Calculated properties

1. clean Si(001)-2×1, reaction PH3(g) → PH2* + H* (dissociative adsorption) at neighbouring atoms of two dimers in one row (bare Si and bare Si), 2.36 nm² cell: r2SCAN+rVV10 ZPE contribution to the surface reaction barrier Ea, referenced to the adsorbed reactant -0.12 eV, change in the transition-state energy on including ZPE, versus separated reactants -0.02 eV, zero-point vibrational contribution to ΔE_ads in the pre-reaction state 0.10 eV
2. single-silanol-terminated (101) surface of α-cristobalite SiO2 with a hydroxyl density of 4.9 nm⁻², etch step (*O)3SiH + HCl(g) → (*O)2SiHCl + *OH (HCl breaking the Si-O back bond), in-plane cell area of 1.63 nm²: r2SCAN+rVV10 zero-point contribution to the activation barrier measured from the adsorbed reactant 0.05 eV, transition-state ZPVE relative to that of the separated reactants 0.11 eV, vibrational zero-point correction to ΔE_ads of the unreacted molecule 0.05 eV, zero-point vibrational energy (ZPVE) contribution to the reaction energy from isolated reactants to product 0.13 eV
3. Si0.5Ge0.5(100) (2×1) reconstruction with one H on each atom of the dimers, etch step H2O2(g) → H2O (near the surface, with no covalent bond to it) + O (on its neighbour Ge and the site's own Si), with the surface's Ge-Si parted (the first reaction of H2O2 near the Si-Ge dimer bond of (*Ge)2(*GeH)SiH), initial first coordination shell of one Si: H at 1.49 Å and Ge at 2.38, 2.39, 2.44 Å, in-plane cell area 1.22 nm²: r2SCAN+rVV10 (remark: one random arrangement of the alloy) zero-point energy contribution to the activation energy from the adsorbed state -0.05 eV, difference in zero-point vibrational energy between the transition state and the separated reactants -0.02 eV, change in zero-point energy on adsorption, before reaction 0.03 eV, change in zero-point energy from the separated reactants to the product 0.03 eV